DFT results

crystal; symmetry; method; nearest neighbours (Au–Ge) [Å]; nearest neighbours (Au–Au) [Å]; nearest neighbours (La–Au) [Å]
La2Au3Ge; Pmm2; r2SCAN; 2.60; 2.76; 3.23